First-principles data

PBEsol run on Ti2ZnSn (space group P4/mmm), Sb substituting for Sn, 1 in 8 finished: ΔE_sub = 0.0 eV
PET-OMat-S (machine-learned potential) run on NbTi5C3 (space group C2/m), substitutional Hf impurity at the Ti site (HfTi) (site 2 of 4), 1 in 20 finished: ΔE_sub = 0.2 eV
HSE06 run on β1-AlCu3 (space group Fm-3m), substitutional Ru impurity at the Cu site (RuCu) (next to 4 Al and 4 Cu), 1 in 24 (remark: doubtful) finished: ΔE_sub = -0.4 eV
HSE06 run on Ca2LaIn9 (space group P4/mmm), Cd substituting for In (site 4 of 4), 1 in 18 (remark: doubtful: it includes the strain energy of another functional's geometry) finished: ΔE_sub = 0.2 eV
OFR2 run on 1T-ZrTe2, substitutional Lu impurity at the Zr site (LuZr), 1 in 9 (remark: doubtful: it includes the strain energy of another functional's geometry) finished: ΔE_sub = -0.4 eV
MACE-MPA-0 (machine-learned potential) run on Cu2ZrTe3 (space group C2/m), P substituting for Te (next to 2 Cu and 2 Zr), 1 in 12 finished: ΔE_sub = 0.4 eV
rev-vdW-DF2 run on Ga4InPt3La2 (space group C222), substitutional Pb impurity at the Ga site (PbGa) (site 1 of 3), 1 in 12 (remark: doubtful: it includes the strain energy of another functional's geometry) finished: ΔE_sub = 1.5 eV
PBEsol run on H4Pb2CuO4Cl2 (space group P4mm), S substituting for Cl (1-fold site), 1 in 4 finished: ΔE_sub = 2.3 eV
PET-OMAD-S (machine-learned potential) run on Ti2Hf2GeSi7 (space group C2), substitutional As impurity at the Ge site (AsGe), 1 in 4 finished: ΔE_sub = -0.4 eV
HSE06 run on Cu4BaAs2 (space group R-3m), substitutional Si impurity at the As site (SiAs), 1 in 8 finished: ΔE_sub = 1.0 eV
HSE06 run on KBS2 (space group No. 167), Rb substitutional on K, 1 in 6 finished: ΔE_sub = 0.0 eV
HSE06 run on Ga3AgAu4La2 (space group C222), substitutional Si impurity at the Ga site (SiGa) (4-fold site), 1 in 9 (remark: doubtful: it includes the strain energy of another functional's geometry) finished: ΔE_sub = 0.1 eV
SevenNet-0 (machine-learned potential) run on Cs2TaBr2I4 (space group C2/m), Ba substituting for Cs, 1 in 8 finished: ΔE_sub = -0.7 eV
r²SCAN+rVV10 run on Sb2AsS2 (space group C2/m), Mn substituting for Sb (3-fold site), 1 in 12 (remark: doubtful: it includes the strain energy of another functional's geometry) finished: ΔE_sub = 0.1 eV
PET-OMat-S (machine-learned potential) run on Hg4STe3 (space group P-4m2), substitutional Ag impurity at the Hg site (AgHg) (next to 4 Te), 1 in 16 finished: ΔE_sub = 0.2 eV
N12 run on L12 Co3Ta, substitutional Sb impurity at the Ta site (SbTa), 1 in 8 finished: ΔE_sub = 0.6 eV